Ga3AlN3P (space group Cm, monoclinic)
functional: PET-MAD-S 1.6 (machine-learned potential)
E_form: -0.61 eV/atom

InSn (space group C2/m, monoclinic), (010) face, 11.3 Å film
functional: DFT-PBE
vacuum work function: 4.05 eV

HfTiO4 (space group P21212, orthorhombic), Ta substituting for Hf (Ta_Hf), 1 in 4
functional: DFT (LDA)
remark: doubtful: it includes the strain energy of another functional's geometry
substitutional energy: 2.26 eV

Tl3TaSe4 (space group I-43m, cubic)
functional: MACE-MPA-0 (machine-learned potential)
volume per atom: 31.2 Å3/atom

InGa2As2Sb (space group P3m1, trigonal), (11-20) face, 8.5 Å film
functional: DFT (LDA)
E_vac − E_CBM: 4.17 eV

4H-Ge, (10-10) face, 10.4 Å film, hydrogen-capped
functional: DFT-PBEsol
ionization potential (IP): 4.33 eV

TaW6 (space group Fmmm, orthorhombic), (010) face, 6.7 Å film
functional: SevenNet-0 (machine-learned potential)
surface energy per unit area: 3.70 J m⁻²

rocksalt PbTe
functional: r2SCAN+rVV10
remark: doubtful: it includes the strain energy of another functional's geometry
E_form: -0.50 eV/atom
observed: formation enthalpy -70.7 kJ/mol, or -0.366 eV/atom (298 K)

V2AlC MAX phase (space group P63/mmc), Mo substituting for V, 1 in 16
functional: DFT-PBE
substitutional energy: 0.58 eV

Hf4CN3 (space group Pm-3m, cubic), neutral N-on-C antisite (N_C), 32-atom cell
functional: DFT-PBE
mean radial displacement of the defect's first coordination shell (positive outward): 0.026 Å
maximum atomic displacement in the host lattice: 0.026 Å

SbGa2AlP4 (space group C2)
functional: HSEsol
calculated band gap Eg: 0.00 eV

B1 MgO, Cu substituting for Mg (Cu_Mg), 1 in 16
functional: DFT-PBEsol
cell parameter a: 4.210 Å
average bond length at the dopant site (6 nearest neighbors): 2.128 Å
ΔV/V (per-atom volumes): 0.028 %

Al3As2Sb (space group Imm2, orthorhombic), (010) face, 18.8 Å film
functional: PBE+D3(BJ)
E_vac − E_CBM: 4.30 eV

PdCoOSe (space group R3m, rhombohedral), (11-20) face, 6.3 Å film
functional: DFT-PBE
calculated band gap Eg: 0.00 eV

CsNiCl3-type CsCdBr3, (10-10) face, 6.6 Å film
functional: SevenNet-l3i5+D3(BJ) (machine-learned potential)
surface energy per unit area: 0.14 J m⁻²

CdHgSeTe (space group R3m, rhombohedral), (11-20) face, 8.9 Å film
functional: HSE06+D3(BJ)
calculated band gap Eg: 1.56 eV